MnAu₄Al (#12)
functional: DFT (r2SCAN)
elastic constant (C44): 67.5 GPa
elastic constant (C55): 39.5 GPa
elastic constant (C66): 52.6 GPa
elastic constant (C15): -11.5 GPa
elastic constant (C25): 0.6 GPa
elastic constant (C35): 25.7 GPa

NaNbO2 (P63/mmc)
functional: DFT (r2SCAN)
elastic constant (C11): 391 GPa
elastic constant (C12): 116 GPa
elastic constant (C13): 56.4 GPa
elastic constant (C33): 267 GPa
elastic constant (C44): 83.7 GPa

C₇H₇ClO₄ (#2)
functional: r2SCAN+rVV10
elastic constant (C24): 0.8 GPa
elastic constant (C25): 1.9 GPa
elastic constant (C26): 7.1 GPa
elastic constant (C34): 0.4 GPa
elastic constant (C35): 7.0 GPa
elastic constant (C36): 3.2 GPa

Ag(BF₄)F (#15)
functional: DFT (r2SCAN)
elastic constant (C44): 1.8 GPa
elastic constant (C55): 17.8 GPa
elastic constant (C66): 3.1 GPa
elastic constant (C15): -4.2 GPa
elastic constant (C25): 5.0 GPa
elastic constant (C35): 9.6 GPa

MoAs₂S (#12)
functional: DFT (r2SCAN)
elastic constant (C44): 52.0 GPa
elastic constant (C55): 34.5 GPa
elastic constant (C66): 28.9 GPa
elastic constant (C15): -1.3 GPa
elastic constant (C25): -7.7 GPa
elastic constant (C35): -11.3 GPa

Cu₉Ga₂Al (#123)
functional: DFT (r2SCAN)
elastic constant (C11): 173 GPa
elastic constant (C12): 136 GPa
elastic constant (C13): 141 GPa
elastic constant (C33): 171 GPa
elastic constant (C44): 89.2 GPa
elastic constant (C66): 86.2 GPa

Y₂SnSb (#63)
functional: r2SCAN+rVV10
elastic constant (C11): 116 GPa
elastic constant (C12): 28.1 GPa
elastic constant (C13): 67.9 GPa
elastic constant (C22): 148 GPa
elastic constant (C23): 17.3 GPa
elastic constant (C33): 115 GPa

Tb5S7 (C2/m)
functional: DFT (r2SCAN)
elastic constant (C46): -1.8 GPa

ScZnGa₄ (#71)
functional: DFT (r2SCAN)
elastic constant (C11): 141 GPa
elastic constant (C12): 58.8 GPa
elastic constant (C13): 66.9 GPa
elastic constant (C22): 119 GPa
elastic constant (C23): 52.0 GPa
elastic constant (C33): 115 GPa

Cu₃SnSeS₃ (#8)
functional: DFT (r2SCAN)
elastic constant (C11): 124 GPa
elastic constant (C12): 43.9 GPa
elastic constant (C13): 65.5 GPa
elastic constant (C22): 119 GPa
elastic constant (C23): 66.6 GPa
elastic constant (C33): 102 GPa

Ba₅Zn₂(BO₃)₄F₂ (#15)
functional: DFT (r2SCAN)
elastic constant (C44): 23.9 GPa
elastic constant (C55): 33.3 GPa
elastic constant (C66): 27.6 GPa
elastic constant (C15): 9.3 GPa
elastic constant (C25): 4.5 GPa
elastic constant (C35): 2.2 GPa

C₁₆H₁₁Cl₄CsO₆ (#2)
functional: r2SCAN+rVV10
elastic constant (C44): 4.9 GPa
elastic constant (C55): 7.1 GPa
elastic constant (C66): 7.2 GPa
elastic constant (C14): -0.4 GPa
elastic constant (C15): 3.6 GPa
elastic constant (C16): 1.6 GPa

CuCo(SO4)2 (P21/c)
functional: r2SCAN+U
elastic constant (C11): 106 GPa
elastic constant (C12): 69.0 GPa
elastic constant (C13): 37.6 GPa
elastic constant (C22): 171 GPa
elastic constant (C23): 58.0 GPa
elastic constant (C33): 107 GPa

LaMnCuGe₂ (#119)
functional: DFT (r2SCAN)
elastic constant (C11): 173 GPa
elastic constant (C12): 42.3 GPa
elastic constant (C13): 62.9 GPa
elastic constant (C33): 140 GPa
elastic constant (C44): 66.7 GPa
elastic constant (C66): 55.2 GPa

BaAu2GeTe2Se2 (C2)
functional: r2SCAN+rVV10
remark: elastically unstable
elastic constant (C44): 3.6 GPa
elastic constant (C55): 12.0 GPa
elastic constant (C66): 8.4 GPa
elastic constant (C15): -15.3 GPa
elastic constant (C25): 1.4 GPa
elastic constant (C35): -6.3 GPa

Ni₁₂Al₃Sb (#123)
functional: DFT (r2SCAN)
elastic constant (C11): 292 GPa
elastic constant (C12): 149 GPa
elastic constant (C13): 155 GPa
elastic constant (C33): 279 GPa
elastic constant (C44): 134 GPa
elastic constant (C66): 137 GPa